Sc2Zr2O7 (#12), (110) surface, 5.3 Å thick layer
functional: hybrid DFT (HSE06)
electron affinity: 2.4 eV

CaGa2SiN4 (#121), (100) surface, 9.8 Å thick layer
functional: DFT (PBEsol)
electron affinity: 4.8 eV